Computed values

Within r²SCAN, orthorhombic ScTi₂N₂ (Immm) is found to have a plasma frequency of 3.96 eV, a rms Fermi velocity of 3.76 ×10⁵ m/s, a resistivity times mean free path of 12.6 ×10⁻¹⁶ Ω m², a lowest plasma frequency of 3.77 eV, a highest plasma frequency of 4.27 eV and a resistivity times mean free path along best axis of 11.0 ×10⁻¹⁶ Ω m².
Within r²SCAN, hexagonal SmPdCd (P-62m) is found to have a plasma frequency of 3.32 eV, a rms Fermi velocity of 3.65 ×10⁵ m/s, a resistivity times mean free path of 18.0 ×10⁻¹⁶ Ω m², a lowest plasma frequency of 2.77 eV, a highest plasma frequency of 4.20 eV and a resistivity times mean free path along best axis of 11.5 ×10⁻¹⁶ Ω m².
Within r²SCAN, orthorhombic Y₅Sn₂Si₂ (Cmce) is found to have a plasma frequency of 2.32 eV, a rms Fermi velocity of 3.80 ×10⁵ m/s, a resistivity times mean free path of 36.1 ×10⁻¹⁶ Ω m², a lowest plasma frequency of 1.48 eV, a highest plasma frequency of 2.80 eV and a resistivity times mean free path along best axis of 25.8 ×10⁻¹⁶ Ω m².
Within r²SCAN, ScPd2 (C2/m) is found to have a plasma frequency of 4.18 eV, a rms Fermi velocity of 5.11 ×10⁵ m/s, a resistivity times mean free path of 15.7 ×10⁻¹⁶ Ω m², a lowest plasma frequency of 3.92 eV, a highest plasma frequency of 4.60 eV and a resistivity times mean free path along best axis of 13.2 ×10⁻¹⁶ Ω m².
orthorhombic LiMg₃Zn (Cmcm) was studied in r²SCAN, where its plasma frequency equals 5.85 eV, its rms Fermi velocity equals 10.2 ×10⁵ m/s, its resistivity times mean free path equals 15.4 ×10⁻¹⁶ Ω m², its lowest plasma frequency equals 5.48 eV, its highest plasma frequency equals 6.04 eV and its resistivity times mean free path along best axis equals 14.5 ×10⁻¹⁶ Ω m².
hexagonal ordered Sr₀.₅Ca₀.₅Pd₂In (P-6m2) was studied in r²SCAN, where its plasma frequency equals 5.64 eV, its rms Fermi velocity equals 8.15 ×10⁵ m/s, its resistivity times mean free path equals 13.2 ×10⁻¹⁶ Ω m², its lowest plasma frequency equals 3.85 eV, its highest plasma frequency equals 6.35 eV and its resistivity times mean free path along best axis equals 10.6 ×10⁻¹⁶ Ω m².
orthorhombic SrPtZn₂Sn (Imm2) was studied in r²SCAN, where its plasma frequency equals 5.02 eV, its rms Fermi velocity equals 6.63 ×10⁵ m/s, its resistivity times mean free path equals 14.2 ×10⁻¹⁶ Ω m², its lowest plasma frequency equals 4.25 eV, its highest plasma frequency equals 5.41 eV and its resistivity times mean free path along best axis equals 12.0 ×10⁻¹⁶ Ω m².
tetragonal BaMnCoAs₂ (I-4m2) was studied in r²SCAN, where its plasma frequency equals 0.88 eV, its rms Fermi velocity equals 2.17 ×10⁵ m/s, its resistivity times mean free path equals 156 ×10⁻¹⁶ Ω m², its lowest plasma frequency equals 0.83 eV, its highest plasma frequency equals 0.98 eV and its resistivity times mean free path along best axis equals 148 ×10⁻¹⁶ Ω m².
cubic La₁₂Ir₆Sn (Im-3) was studied in r²SCAN, where its plasma frequency equals 1.52 eV, its rms Fermi velocity equals 2.32 ×10⁵ m/s and its resistivity times mean free path equals 53.8 ×10⁻¹⁶ Ω m².
Within r²SCAN, tetragonal FeNi₆Pd (P4/mmm) is found to have a plasma frequency of 6.01 eV, a rms Fermi velocity of 4.43 ×10⁵ m/s, a resistivity times mean free path of 8.12 ×10⁻¹⁶ Ω m², a lowest plasma frequency of 5.74 eV, a highest plasma frequency of 6.14 eV and a resistivity times mean free path along best axis of 7.60 ×10⁻¹⁶ Ω m².
Within r²SCAN, orthorhombic IrPtB (Fdd2) is found to have a plasma frequency of 3.81 eV, a rms Fermi velocity of 4.11 ×10⁵ m/s, a resistivity times mean free path of 15.0 ×10⁻¹⁶ Ω m², a lowest plasma frequency of 2.70 eV, a highest plasma frequency of 4.34 eV and a resistivity times mean free path along best axis of 12.2 ×10⁻¹⁶ Ω m².
Within r²SCAN, HfCoAl4 (Pmma) is found to have a plasma frequency of 3.13 eV, a rms Fermi velocity of 3.22 ×10⁵ m/s, a resistivity times mean free path of 17.6 ×10⁻¹⁶ Ω m², a lowest plasma frequency of 2.87 eV, a highest plasma frequency of 3.47 eV and a resistivity times mean free path along best axis of 14.6 ×10⁻¹⁶ Ω m².
rhombohedral AcMg₄In₂ (R-3m) was studied in r²SCAN, where its plasma frequency equals 4.05 eV, its rms Fermi velocity equals 7.05 ×10⁵ m/s, its resistivity times mean free path equals 21.9 ×10⁻¹⁶ Ω m², its lowest plasma frequency equals 3.57 eV, its highest plasma frequency equals 4.26 eV and its resistivity times mean free path along best axis equals 20.4 ×10⁻¹⁶ Ω m².
Ca2NiIr (R3m) was studied in r2SCAN+rVV10, where its plasma frequency equals 2.83 eV, its rms Fermi velocity equals 2.92 ×10⁵ m/s, its resistivity times mean free path equals 21.6 ×10⁻¹⁶ Ω m², its lowest plasma frequency equals 2.39 eV, its highest plasma frequency equals 3.02 eV and its resistivity times mean free path along best axis equals 16.7 ×10⁻¹⁶ Ω m².
Within r²SCAN, tetragonal Co₃Rh₄ (I4/mmm) is found to have a plasma frequency of 6.44 eV, a rms Fermi velocity of 4.61 ×10⁵ m/s, a resistivity times mean free path of 6.31 ×10⁻¹⁶ Ω m², a lowest plasma frequency of 5.14 eV, a highest plasma frequency of 7.00 eV and a resistivity times mean free path along best axis of 5.19 ×10⁻¹⁶ Ω m².
Within r²SCAN, tetragonal Y₂Pt₂Bi (P4/mbm) is found to have a plasma frequency of 4.72 eV, a rms Fermi velocity of 6.51 ×10⁵ m/s, a resistivity times mean free path of 15.8 ×10⁻¹⁶ Ω m², a lowest plasma frequency of 3.66 eV, a highest plasma frequency of 6.34 eV and a resistivity times mean free path along best axis of 9.76 ×10⁻¹⁶ Ω m².